bare W(110) surface, HfCl4 adsorbed on a full inhibitor layer of ethanol (bound by EtOH → C2H5O* + ½ H2; 6.7 per nm²), slab cell with a surface area of 1.48 nm² by r2SCAN+rVV10 -> shortest distance from the molecule's Hf to an inhibitor's H 3.23 Å, height of the precursor's Hf above the undisturbed layer's top heavy atom 2.7 Å, net Bader charge of the adsorbed molecule -0.06 e